{"formula": "C21H44LiN3Si2", "sg": "P1", "xc": "HSE06", "calculated band gap Eg [eV]": 4.76}
{"formula": "rubidium tetraperoxoniobate (Rb3Nb(O2)4)", "sg": "I-42m", "xc": "HSE06", "calculated band gap Eg [eV]": 4.65}
{"formula": "silica (SiO2)", "sg": "P1", "xc": "HSE06", "calculated band gap Eg [eV]": 7.54, "experiment": "SiO2 (phase not stated): band gap = 9.0 eV (300 K)"}
{"formula": "Ga1 I4 K2 Tl1", "sg": "P2/m", "xc": "HSE06", "calculated band gap Eg [eV]": 3.58}
{"formula": "S4 Te2 Tl1", "sg": "C2", "xc": "r2SCAN+rVV10", "calculated band gap Eg [eV]": 0.83}
{"formula": "C4H4FN3O", "sg": "P2_1/c", "xc": "HSE06", "calculated band gap Eg [eV]": 4.01}
{"formula": "beta-AgCuPO4", "xc": "HSE06", "calculated band gap Eg [eV]": 3.16}
{"formula": "Ru4 Sn1 Ti3", "sg": "Pmmm", "xc": "HSE06", "calculated band gap Eg [eV]": 0.00}
{"formula": "Al1 Ba12 Ga6", "sg": "C2/m", "xc": "r2SCAN", "calculated band gap Eg [eV]": 0.00}
{"formula": "Co1 Cs2 O4 Si1", "sg": "Cmc2_1", "xc": "HSE06", "calculated band gap Eg [eV]": 4.42}
{"formula": "Br8 Pa2 Rb1", "sg": "P-1", "xc": "HSE06", "calculated band gap Eg [eV]": 0.79}
{"formula": "Cd1 Cl5 K2 Li1", "sg": "Cmc2_1", "xc": "r2SCAN+rVV10", "calculated band gap Eg [eV]": 4.32}
{"formula": "K2FeMo2O8·2H2O", "sg": "P-1", "xc": "HSE06", "calculated band gap Eg [eV]": 3.03}
{"formula": "Ge1 Ni1 O1 Po1", "sg": "P4/nmm", "xc": "HSE06", "calculated band gap Eg [eV]": 0.00}
{"formula": "Ba3ScAl2O8", "sg": "C2/m", "xc": "HSE06", "calculated band gap Eg [eV]": 2.13}
{"formula": "Bi2 La1 Rb3 S6", "sg": "C2/m", "xc": "HSE06", "calculated band gap Eg [eV]": 2.93}